Compound & Symmetry & Theory & Spread in axial thermal expansivity (largest minus smallest) from 300 to 800 K, by molecular dynamics with an interatomic potential corrected by density functional theory [10⁻⁶/K] \\
\hline
cubic CaZrF6 & Fm-3m & PET-MAD corrected by r²SCAN & 0.0 \\